Computed values

Compound & Symmetry & System & Theory & Remark & γ$_{surf}$ [J/m²] & lab value \\
\hline
Hg3ZnS4 & Cm & (010) surface, 6.1 Å film & r²SCAN & - & 0.32 & - \\
orthorhombic CoMnGe (001) surface & - & 10.5 Å film & r²SCAN & - & 2.09 & - \\
Ga$_{2}$Ca$_{4}$N (110) surface & I4$_{1}$/amd & 8.4 Å film & r²SCAN & - & 0.90 & - \\
Ni$_{3}$Mo (10-10) surface & P6$_{3}$/mmc & 4.3 Å film & PBEsol & - & 2.57 & - \\
anti-CdCl2-type diyttrium carbide (11-20) surface & - & 7.1 Å film & r²SCAN & - & 1.34 & - \\
Rh$_{3}$RuHf$_{4}$ (100) surface & I4/mmm & 9.0 Å film & r²SCAN & - & 1.73 & - \\
roterbärite (BiPdCuSe$_{3}$) & - & (010) slab, 4.0 Å film & PET-MAD-S 1.6 (machine-learned potential) & - & 0.51 & - \\
FeNb$_{8}$ (010) surface & Fmmm & 4.8 Å film & PBEsol & - & 2.63 & - \\
Sc$_{3}$CP (110) surface & Cmcm & 10.0 Å film & AM05 & doubtful: it includes the strain energy of another functional's geometry & 1.92 & - \\
SnPb$_{3}$S$_{4}$ (010) surface & P2$_{1}$/m & 8.3 Å film & r²SCAN+rVV10 & - & 0.33 & - \\
Ga$_{6}$ZnMg$_{5}$ (001) surface & Immm & 19.0 Å film & r²SCAN & - & 0.71 & - \\
γ-copper(I) iodide (110) surface & - & 12.6 Å film & BLYP & - & 0.07 & - \\
RbK4F5 & C2/m & (100) surface, 11.0 Å film & r²SCAN+D4 & - & 0.65 & - \\
AlRu$_{2}$Si (110) surface & P4/mmm & 8.3 Å film & LDA & doubtful: it includes the strain energy of another functional's geometry & 2.52 & - \\
ScBiO3 & P21/c & (100) surface, 13.0 Å film & HSE06 & - & 0.43 & - \\
Pd$_{2}$LaSrAs$_{2}$ (11-20) surface & P-3m1 & 8.6 Å film & HSE06 & doubtful: it includes the strain energy of another functional's geometry & 1.11 & - \\
Ga$_{4}$CoCa (001) surface & Pmma & 20.3 Å film & HSE06 & doubtful: it includes the strain energy of another functional's geometry & 1.06 & - \\
Zr2AlN & R-3m & (11-20) surface, 4.8 Å film & PET-OMAD-S (machine-learned potential) & - & 2.02 & - \\
Cu$_{5}$Ag (010) surface & Cmmm & 10.9 Å film & EAM (force field) & - & 1.48 & - \\
PtY$_{5}$Se$_{4}$ (100) surface & I4/mmm & 6.0 Å film & PET-OMat-S (machine-learned potential) & - & 0.91 & - \\
Cr$_{3}$V$_{4}$ (010) surface & Cm & 5.8 Å film & r²SCAN & - & 3.37 & - \\
HgZnSe2 & Cm & (010) surface, 10.3 Å film & r²SCAN+rVV10 & doubtful: it includes the strain energy of another functional's geometry & 0.40 & - \\
CdO (cadmium oxide) & Fm-3m & (001) slab, 7.1 Å film & LDA & doubtful: it includes the strain energy of another functional's geometry & 0.90 & CdO (Fm-3m): mean surface energy 0.5 J/m² (rough surface enthalpy from heat of dissolution of powder, heat of solution calorimetry) \\
Mn$_{3}$Hf$_{2}$Ge (10-10) surface & P6$_{3}$/mmc & 12.8 Å film & SevenNet-0 (machine-learned potential) & - & 2.06 & - \\